At the r2SCAN meta-GGA level, an oxygen interstitial (Oᵢ) in cubic GaAs (charge state -2) shows a d_O–Ga (4 nearest Ga) of 2.06 Å, a k_stretch(O–Ga) for the 4 nearest Ga atoms of 2.1 eV/Å², a d_O–As (6 nearest As) of 2.98 Å and a k_stretch(O–As) for the 6 nearest As atoms of 2.4 eV/Å². According to DFT (PBEsol), an oxygen interstitial (Oᵢ) in wurtzite GaN (charge state -2) has a d_O–Ga (3 nearest Ga) of 1.89 Å, a k_stretch(O–Ga) for the 3 nearest Ga atoms of 8.7 eV/Å², a d_O–N (3 nearest N) of 2.35 Å, a k_stretch(O–N) for the 3 nearest N atoms of 7.7 eV/Å², a distance from O to each of its 4th through 6th closest Ga neighbors of 2.49 Å and a radial spring constant between oxygen and the 4th to 6th closest gallium atoms of -1.6 eV/Å².